Q: What does r²SCAN give for filled skutterudite Os4ThP12?
A: The thorium electric field gradient (Vzz) is 0.00 ×10²¹ V/m², the phosphorus electric field gradient (Vzz) is -6.52 ×10²¹ V/m² and the quadrupole asymmetry parameter for phosphorus is 0.41.